DFT results

DFT (r2SCAN) gives an O atom (bonded to 3 In and 1 Ga; 3.11 Å from the defect) at interstitial H (charge +1; as a hydroxyl; nearest metals In at 2.4 Å, In at 2.6 Å, Ga at 2.9 Å, In at 3.0 Å and Ga at 3.1 Å) in InGaZnO4 in the amorphous phase (remark: such values missed their lab check; a learned potential made the glass) a ¹⁷O quadrupolar coupling constant C_Q of 1.94 MHz and an EFG asymmetry parameter η of 0.45.

HSE06 on r2SCAN geometries gives an O atom (bonded to 3 In at 2.12 to 2.14 Å) in a-In–Ga–Zn–O with cation ratio In:Ga:Zn = 3:1:1 (melt-quench model no. 4, without defects) (remark: such values missed their lab check; a learned potential made the glass) a ¹⁷O quadrupolar coupling constant C_Q of 4.91 MHz.

HSE06 on r2SCAN geometries predicts that an O atom (bonded to 1 In and 3 Zn; to 1 In and 4 Zn without the defect; 3.70 Å from the defect) at interstitial H (charge -1; as a hydroxyl; nearest metals In at 2.5 Å, Zn at 2.6 Å, Ga at 2.6 Å, In at 2.6 Å and In at 3.0 Å) in a-In–Ga–Zn–O with cation ratio In:Ga:Zn = 2:1:1 (remark: such values missed their lab check; a learned potential made the glass; it may ionize in a larger cell; metals trap two of the electrons, and in HSE06 such forms are almost never as stable as charge +1; includes a lasting rearrangement of the glass) has a ¹⁷O quadrupolar coupling constant C_Q of 2.08 MHz.

DFT (r2SCAN) predicts that an O atom (bonded to 4 In; to 4 In and 1 Ga without the defect; 2.98 Å from the defect) at interstitial H (charge -1; as a hydroxyl; nearest metals Zn at 2.6 Å, In at 2.7 Å, In at 2.8 Å, In at 3.0 Å and Ga at 3.2 Å) in a-In–Ga–Zn–O with cation ratio In:Ga:Zn = 2:2:1 (remark: such values missed their lab check; a learned potential made the glass; metals trap two of the electrons, and in HSE06 such forms are almost never as stable as charge +1; includes a lasting rearrangement of the glass) has a ¹⁷O quadrupolar coupling constant C_Q of 4.95 MHz and an EFG asymmetry parameter η of 0.45.

HSE06 on r2SCAN geometries gives an O atom (bonded to 2 Ga and 1 Zn at 1.83 to 2.07 Å) in amorphous Ga-Zn oxide (Ga:Zn = 5:1) (defect-free, quenched sample 2) (remark: such values missed their lab check; a learned potential made the glass) a ¹⁷O quadrupolar coupling constant C_Q of 5.18 MHz.

DFT (r2SCAN) gives an O atom (bonded to 3 Ga at 1.83 to 1.88 Å) in a-In–Ga–Zn–O with cation ratio In:Ga:Zn = 1:3:2 (melt-quench model no. 1, without defects) (remark: such values missed their lab check; a learned potential made the glass) a ¹⁷O quadrupolar coupling constant C_Q of 5.32 MHz and an EFG asymmetry parameter η of 0.20.

HSE06 on r2SCAN geometries gives an O atom (bonded to 2 In and 2 Zn; 2.70 Å from the defect) at an O vacancy holding two H (charge 0; as two H on metals; the missing O was bonded to 2 In and 2 Zn; nearest metals Zn at 1.9 Å, In at 2.1 Å, In at 2.2 Å, Zn at 3.0 Å and Zn at 3.3 Å) in amorphous InZnO_x (In/Zn = 1/2) (remark: such values missed their lab check; a learned potential made the glass) a ¹⁷O quadrupolar coupling constant C_Q of 2.67 MHz.

HSE06 on r2SCAN geometries gives an O atom (bonded to 3 Ga; 2.91 Å from the defect) at an O vacancy holding one H (charge +1; as H on metal; the missing O was bonded to 3 Ga; nearest metals Ga at 1.9 Å, Ga at 2.2 Å, Ga at 2.3 Å, Ga at 3.3 Å and Ga at 3.7 Å) in Ga2O3 in the amorphous phase (remark: such values missed their lab check; a learned potential made the glass) a ¹⁷O quadrupolar coupling constant C_Q of 6.41 MHz.